Computed values

compound, space group, theory, result
cubic Rb₂MnCl₆, #225, r2SCAN+U+rVV10, maximum spin moment within an atomic sphere 3.16 μB
rhombohedral CaBiGa₂O₆, #146, r2SCAN, maximum spin moment within an atomic sphere 0.19 μB
monoclinic CsRbCuBr₄, #4, r2SCAN+U+rVV10, maximum spin moment within an atomic sphere 0.50 μB; ΔE (lowest non-altermagnetic order minus lowest altermagnetic order) -0.8 meV per magnetic atom
monoclinic CaFeP₂O₇, #14, r2SCAN+U, maximum spin moment within an atomic sphere 3.49 μB; mean spin splitting ⟨ΔEs⟩ of the filled bands (topmost 1 eV) 0.000 eV; average spin splitting in the lowest 1 eV of unoccupied states 0.002 eV; ΔE (lowest non-altermagnetic order minus lowest altermagnetic order) 0.0 meV per magnetic atom